Computed values

Formula  Case  Method  Remark  Result
atomic Zn adsorbed on Mo(110)  -  r²SCAN+rVV10//rev-vdW-DF2  the same calculation in rev-vdW-DF2 missed its lab check  binding energy to the surface (negative if bound) -1.90 eV; E_f vs. bulk Zn -0.22 eV
Si  Sn-C pair (Sn_Si–Cᵢ), charge -1, spin 1/2, about Cs symmetry, nucleus: Si with 1 C at 1.79 Å and 3 Si at 2.32 to 2.41 Å, 3.1 Å from the atom with the most spin  DFT-HSE06  probably depends on the cell's size; the isotropic part lacks core polarization  A_iso(²⁹Si) -53.8 MHz; b(²⁹Si) (A∥ = a + 2b) -0.72 MHz
surface dissociation step H₂(ad) → 2 H(ad) on rhodium(111) with a pre-existing iodine coverage of 6.0 atoms per nm²  slab area 1.01 × 10⁻¹⁴ cm² per cell  RPBE//rev-vdW-DF2  not checked against measurements  Δ_rE for separately adsorbed species -0.33 eV
a-InGaZnO₄ at a low density of 5.24 g/cm³  Ga atom (bonded to 4 O; 3.26 Å from the defect) at an O vacancy (charge +2; the missing O was bonded to 2 Ga and 1 Zn; nearest metals Ga at 2.2 Å, Zn at 2.3 Å, Ga at 2.6 Å, Zn at 3.0 Å and Ga at 3.3 Å)  HSE06 on r²SCAN geometries  such values missed their lab check; a learned potential made the glass; the structure isn't a minimum in HSE06; includes a lasting rearrangement of the glass  ⁷¹Ga NMR quadrupolar coupling parameter C_Q 12.8 MHz
corundum (Al₂O₃)  Ru at the Al position (RuAl), total magnetic moment 0 μB for q = -1 and 1 μB for q = -2  HISS  one charge is never the lowest (negative U)  mass-weighted displacement ΔQ between charge states -1 and -2 1.70 amu^½ Å; peak atomic displacement for the -1/-2 charge-state pair 0.22 Å
reaction W((CH3)3CN)* → W* + (CH3)3CN* on Si-terminated tetragonal WSi2(112)  -  RPBE//rev-vdW-DF2  this method puts whole depositions too far uphill  Δ_rE for separately adsorbed species 1.71 eV
a free-standing (111) film of 3 cation layers cut from polar orthorhombic (Pca21) ZrO2  polar axis c, 1×2 cell, with 1 × (O²⁻ added on the positive face and O²⁻ taken off on the negative face) per 92 Å² cell  one-shot HSE06 on r²SCAN+rVV10 orbitals and geometries  not checked against measurements  specific surface energy (mean of both faces) 1.17 J m⁻²; relative energy ΔE referenced to monoclinic P21/c bulk 619.1 meV per cation; energy of the parent bulk crystal relative to the bulk monoclinic (P21/c) phase 62.4 meV per cation; reaction energy ΔE_r for placing charges on the bare slab's two surfaces (per pair, exothermic if negative) -0.264 eV; ionization energy shift with respect to the bare film (referenced to the bulk band edge, average of both faces) -0.14 eV
beryllium-doped HfO₂ in the polar Pca2_1 phase, Be on 3.12% of cation sites with compensating V_O on 1.56% of O sites  (001) film with ε_xx = ε_yy = 0% in the film plane, one quasirandom Hf₃₁BeO₆₃ supercell, monodomain, index 1 for the long axis, index 3 for the polarization direction relative to fluorite  DFT-r2SCAN  not checked against measurements  d33,f along the film normal -4.21 pm/V